{"compound": "a-Ta₃N₅", "system": "reaction Ta-N + HBr → Ta-Br + H-N of one molecule with one Ta-N bond, post-reaction structure, one 2.06 Å bond selected for a low transition state, 6 N on the attacked Ta, 3 Ta on the leaving N, angles to that bond at N of 103° and 119°", "method": "r2SCAN+rVV10", "remark": "a learned potential made the glass; other bonds change too; the molecule falls apart with no barrier; the attacked bond doesn't fully break", "distance from the attacked Ta to the leaving N [Å]": 2.37, "distance from the attacked Ta to the molecule's Br [Å]": 2.84, "distance from the molecule's Br to the transferred H [Å]": 2.27, "distance from the leaving N to the transferred H [Å]": 1.03}